Computed values

Calculations on Zr3Ir2AuZn3 (P-62m) with r2SCAN yield a colour CIELAB (L*) of 79, a colour CIELAB (a*) of -3, a colour CIELAB (b*) of 1 and a colour CIELAB (C*) of 3.